Simulation summary

Co2Fe2Ge, (0001) surface slab, about 12 Å thick, orientation given in the ordered crystal's axes, with ruthenium in place of the outermost iron
functional: GGA-PBEsol
mean distance to the nearest neighbour: 2.402 Å
height between the outermost atoms: 11.42 Å
distance from a replaced site to the nearest atom of the rest of the film: 2.421 Å

CuCo3TaTi in R3m, neutral titanium on the tantalum site, 24-atom simulation cell
functional: HSE06
density of states within about 0.4 eV of the Fermi level: 0.691 states/eV per atom

Al2Co3Ti in Cmmm, (010) face, slab thickness = 12.2 Å
functional: PET-OMat-S (machine-learned potential)
surface energy: 2.1 J/m2

VZnO3 in Cmcm
functional: r²SCAN
energy of formation: -2.3 eV/atom

Y4GeBiSe2 in P2/m, Sn substituting for Bi, 1 in 4
functional: r²SCAN
substitution energy: 0.4 eV

Ti5Se4 in I4/m, niobium substituting for titanium (7-fold site), sublattice concentration 1/15
functional: GGA-PBEsol
density of states within about 0.4 eV of the Fermi level: 0.691 states/eV per atom

NbTaHfC3 in P3m1
functional: r2SCAN+rVV10
density of states within about 0.4 eV of the Fermi level: 0.387 states/eV per atom

ZnBeS2, (010) surface slab, ~12 Å thick ({10-10} of the parent hexagonal lattice), outermost S replaced by Te
functional: GGA-PBEsol
electron affinity: 3.1 eV

Ga3AlN3P in P3m1, neutral Ga vacancy (site 4 of 6), 48-atom cell
functional: LDA
density of states within about 0.4 eV of the Fermi level: 0.169 states/eV per atom

B4PAsSb2 in I-42m
functional: r²SCAN
lattice constant a: 4.948 Å
lattice constant c: 9.966 Å

SnTi2ZrSe8, neutral selenium vacancy (next to 1 Sn and 2 Ti) in a sheet, 24-atom simulation cell
functional: r²SCAN
remark: doubtful
electron affinity: 5.3 eV

PtFe8Ti3 in P3m1, neutral iron vacancy (site 2 of 4), 36-atom simulation cell, with respect to the elemental phases
functional: GGA-PBEsol
remark: doubtful
defect formation energy: 1.6 eV

Nb12VTaZr2 in Imm2
functional: r2SCAN+SOC
density of states within about 0.4 eV of the Fermi level: 1.401 states/eV per atom

Rb2MoOBr5 in I4mm, V substituting for Mo, 1 in 4
functional: DD-PBE0
calculated widest gap near the Fermi level: 2.773 eV
calculated gap between filled and empty levels: 2.773 eV
net spin moment of the cell: 3 μB
largest spin moment on one atom: 0.919 μB

CuY2As2 in P6_3/mmc, (11-20) face, slab thickness = 8.1 Å
functional: r²SCAN
calculated band gap: 0.0 eV

PbZnS2 in P4/mmm
functional: HSE06
remark: doubtful: it includes the strain energy of another functional's geometry
energy of mixing from PbS and ZnS in the Fm-3m structure: 225.4 meV/atom

TiTe2 in P6_3mc
functional: revTPSS
remark: doubtful
density of states within about 0.4 eV of the Fermi level: 0.489 states/eV per atom

TiMgO3 in P-1, (100) face, slab thickness = 10.0 Å
functional: HSE06
ionization energy: 6.5 eV

Sn3Zr2S10 in P-3m1, neutral tin vacancy (site 2 of 2), 45-atom simulation cell
functional: DD-RSH-CAM
calculated widest gap near the Fermi level: 0.901 eV
calculated gap between filled and empty levels: 0.901 eV

LaAg8Zn4 in C2/m, neutral Ag interstitial, 26-atom cell, from the pure elements
functional: r2SCAN+D3(BJ)+SOC
remark: doubtful: it includes the strain energy of another functional's geometry
defect formation energy: 1.6 eV

NiRhP in P4/nmm, (100) face, slab thickness = 3.5 Å
functional: r2SCAN+rVV10
density of states within about 0.2 eV of the Fermi level: 0.422 states/eV per atom

Sr8RhAu2 in C2/m
functional: BEEF-vdW
energy of formation: -0.4 eV/atom

Ni6CoRuSi8 in Pm
functional: rev-vdW-DF2
density of states within about 0.4 eV of the Fermi level: 0.303 states/eV per atom

Pd5NiC2 in C2
functional: PET-OMat-S (machine-learned potential)
transverse speed of sound in a polycrystal: 2.183 km/s
elastic Debye temperature: 312.4 K